1. InAg<sub>5</sub> (space group C2/m, no. 12): r2SCAN Fermi-level density of states 0.28 per eV per atom
2. Zn<sub>17</sub>Ba<sub>2</sub> (space group R-3m, no. 166): r2SCAN Fermi-level density of states 0.34 per eV per atom
3. Sn<sub>2</sub>Ag<sub>3</sub>La (space group C2/m, no. 12): r2SCAN Fermi-level density of states 0.29 per eV per atom
4. Sc<sub>3</sub>CSe<sub>2</sub> (space group C2/m, no. 12): r2SCAN Fermi-level density of states 0.36 per eV per atom
5. GaPdCa (space group P-62m, no. 189): r2SCAN Fermi-level density of states 0.60 per eV per atom
6. ordered Ta<sub>2.5</sub>Nb<sub>0.5</sub>W<sub>2</sub> (space group P4/mmm, no. 123): r2SCAN Fermi-level density of states 0.88 per eV per atom
7. ordered Pd<sub>3</sub>Ga<sub>0.5</sub>Al<sub>0.5</sub> (space group Cmmm, no. 65): r2SCAN Fermi-level density of states 0.42 per eV per atom
8. PdIrZr<sub>4</sub> (space group Cmmm, no. 65): r2SCAN Fermi-level density of states 0.59 per eV per atom
9. AlTaAu<sub>2</sub> (space group P4mm, no. 99): r2SCAN Fermi-level density of states 0.25 per eV per atom
10. Rh<sub>6</sub>BSb<sub>2</sub> (space group C2/m, no. 12): r2SCAN Fermi-level density of states 0.70 per eV per atom
11. AlGaPt<sub>4</sub>Y<sub>2</sub> (space group P-3m1, no. 164): r2SCAN Fermi-level density of states 0.48 per eV per atom
12. Mg3Rh2AgIn3 (space group P-62m): r2SCAN Fermi-level density of states 0.40 per eV per atom
13. Al<sub>5</sub>Pd<sub>4</sub>Ni (space group P4/mmm, no. 123): r2SCAN Fermi-level density of states 0.31 per eV per atom
14. NiZr<sub>2</sub>N (space group Cmcm, no. 63): r2SCAN Fermi-level density of states 0.48 per eV per atom
15. YZn2In2 (space group I4/mmm): r2SCAN Fermi-level density of states 0.20 per eV per atom
16. Pt6Cu5Sn (space group Immm): r2SCAN Fermi-level density of states 0.40 per eV per atom
17. Ta<sub>3</sub>YC<sub>4</sub> (space group Cmmm, no. 65): r2SCAN Fermi-level density of states 0.27 per eV per atom
18. Y2Ni4ZnSi3 (space group P-4m2): r2SCAN Fermi-level density of states 0.55 per eV per atom
19. Au<sub>4</sub>Y (space group I4/m, no. 87): r2SCAN Fermi-level density of states 0.30 per eV per atom
20. CdPdGd (space group P-62m, no. 189): r2SCAN Fermi-level density of states 0.60 per eV per atom
21. Ti<sub>2</sub>Zr<sub>3</sub>Ge<sub>3</sub> (space group P6<sub>3</sub>/mcm, no. 193): r2SCAN Fermi-level density of states 0.46 per eV per atom
22. NiV<sub>4</sub>GeC<sub>2</sub> (space group P-6m2, no. 187): r2SCAN Fermi-level density of states 0.50 per eV per atom
23. W<sub>4</sub>VTi (space group C2/m, no. 12): r2SCAN Fermi-level density of states 0.82 per eV per atom
24. RhYAs (space group Pnma, no. 62): r2SCAN Fermi-level density of states 0.67 per eV per atom